| crystal | space group | case | functional | remark | ΔE$_{sub}$ [eV] |
|---|---|---|---|---|---|
| In$_5$Ga$_2$Te$_5$Se$_2$ | Cm, no. 8 | bismuth on the indium site ($\mathrm{Bi_{In}}$) (site 4 of 5), 1 of 15 replaced | r2SCAN | - | 0.57 |
| β-MoB2 | R-3m | Se substituting for B (site 1 of 2), 1 in 16 | r²SCAN+SOC | - | 3.44 |
| Ti$_8$SiC$_3$ | R-3m, no. 166 | hafnium on the titanium site ($\mathrm{Hf_{Ti}}$) (3-fold site), 1 of 16 replaced | r²SCAN+SOC | - | -0.36 |
| Rb2KMnF6 | I4/m | O substituting for F (4-fold site), 1 in 18 | HSE06 | - | 2.99 |
| WAlO$_4$ | C2/m, no. 12 | selenium on the tungsten site ($\mathrm{Se_{W}}$), 1 of 6 replaced | OFR2 | doubtful: it includes the strain energy of another functional's geometry | 5.60 |
| A15 Nb3Si | Pm-3n | Ge substituting for Si, 1 in 8 | LDA | doubtful: it includes the strain energy of another functional's geometry | 0.29 |
| Si$_4$C$_3$Ge | Pmn2$_1$, no. 31 | boron on the carbon site ($\mathrm{B_{C}}$) (site 1 of 3), 1 of 12 replaced | HSE06 | doubtful: it includes the strain energy of another functional's geometry | -0.09 |
| Y$_3$ScPt$_{12}$ | P4/mmm, no. 123 | zirconium on the yttrium site ($\mathrm{Zr_{Y}}$) (site 2 of 2), 1 of 6 replaced | vdW-DF2 | doubtful: it includes the strain energy of another functional's geometry | 0.17 |
| Sr2CaLaIr | P4/mmm | Mn substituting for Ir, 1 in 6 | r²SCAN+rVV10 | doubtful: it includes the strain energy of another functional's geometry | 2.15 |
| nickel cobalt sulfide | I4$_1$/amd, no. 141 | indium on the nickel site ($\mathrm{In_{Ni}}$), 1 of 4 replaced | r2SCAN | - | 0.26 |
| MAX-phase Ta$_2$GaC | - | tungsten on the tantalum site ($\mathrm{W_{Ta}}$), 1 of 16 replaced | MACE-MPA-0 (machine-learned potential) | - | 1.02 |
| RhAl$_3$ | P4$_2$/mnm, no. 136 | iron on the rhodium site ($\mathrm{Fe_{Rh}}$), 1 of 8 replaced | HSE06 | - | 2.90 |
| chalcopyrite copper gallium sulfide | - | germanium on the sulfur site ($\mathrm{Ge_{S}}$), 1 of 16 replaced | LDA | doubtful: it includes the strain energy of another functional's geometry | 2.73 |
| Zr$_3$O | P6$_3$22, no. 182 | hydrogen on the oxygen site ($\mathrm{H_{O}}$), 1 of 6 replaced | r²SCAN+rVV10 | - | 5.64 |
| distorted perovskite strontium hafnium sulfide | - | scandium on the strontium site ($\mathrm{Sc_{Sr}}$), 1 of 8 replaced | PBEsol | doubtful | 1.18 |
| spinel nickel germanate | - | scandium on the nickel site ($\mathrm{Sc_{Ni}}$), 1 of 8 replaced | r2SCAN | - | -4.48 |
| Ni2Ge | P63/mmc | Ga substituting for Ge, 1 in 12 | BEEF-vdW | - | -0.32 |
| orthorhombic palladium diselenide | - | rhenium on the palladium site ($\mathrm{Re_{Pd}}$), 1 of 8 replaced | LDA | doubtful: it includes the strain energy of another functional's geometry | 0.08 |
| YScInN$_3$ | P2/m, no. 10 | phosphorus on the nitrogen site ($\mathrm{P_{N}}$) (next to 3 In, 1 Sc and 2 Y), 1 of 12 replaced | LDA | doubtful: it includes the strain energy of another functional's geometry | 2.96 |
| TiSiC$_2$ | P6$_3$mc, no. 186 | antimony on the silicon site ($\mathrm{Sb_{Si}}$), 1 of 8 replaced | optB88-vdW | doubtful: it includes the strain energy of another functional's geometry | 3.34 |
| wurtzite indium nitride | P6$_3$mc, no. 186 | fluorine on the nitrogen site ($\mathrm{F_{N}}$), 1 of 18 replaced | r²SCAN+D3(BJ)+SOC | doubtful: it includes the strain energy of another functional's geometry | -1.64 |
| Ti4Ag3 | I4/mmm | Hf substituting for Ti (site 1 of 2), 1 in 20 | r2SCAN | - | 0.07 |
| HfCr$_3$ | C2/m, no. 12 | scandium on the hafnium site ($\mathrm{Sc_{Hf}}$) (16-fold site), 1 of 9 replaced | HSE06 | - | 0.70 |
| La$_8$CoCu$_2$ | C2/m, no. 12 | cadmium on the copper site ($\mathrm{Cd_{Cu}}$), 1 of 6 replaced | r2SCAN | - | -0.11 |
| Sn$_4$Ge$_3$Si$_3$ | Cm, no. 8 | bismuth on the germanium site ($\mathrm{Bi_{Ge}}$) (site 1 of 3), 1 of 9 replaced | optPBE-vdW | doubtful: it includes the strain energy of another functional's geometry | 0.66 |
| MgZr$_3$ | P4/mmm, no. 123 | niobium on the zirconium site ($\mathrm{Nb_{Zr}}$) (next to 12 Zr), 1 of 27 replaced | PET-OMat-S (machine-learned potential) | - | 0.37 |
| Sc6FeZn5 | C2/m | Lu substituting for Sc (next to 1 Fe, 6 Sc and 7 Zn), 1 in 12 | r2SCAN | - | 0.16 |
| Ba$_3$Ru$_2$BiO$_9$ | P-3m1, no. 164 | boron on the oxygen site ($\mathrm{B_{O}}$) (next to 1 Ru), 1 of 18 replaced | PBEsol | - | 5.29 |
| InGa$_5$Sb$_6$ | P1, no. 1 | cadmium on the indium site ($\mathrm{Cd_{In}}$), 1 of 4 replaced | SOGGA11 | doubtful: it includes the strain energy of another functional's geometry | 0.24 |
| Hf2PtNiSi2 | R3m | Au substituting for Pt, 1 in 4 | PBEsol | - | 1.99 |
| TaNb$_2$N$_3$ | Imm2, no. 44 | vanadium on the niobium site (site 2 of 2), 1 of 8 replaced | PET-OMAD-S (machine-learned potential) | - | 0.26 |
| RbSnBi | P63mc | Al substituting for Sn, 1 in 8 | mBEEF | doubtful: it includes the strain energy of another functional's geometry | 0.76 |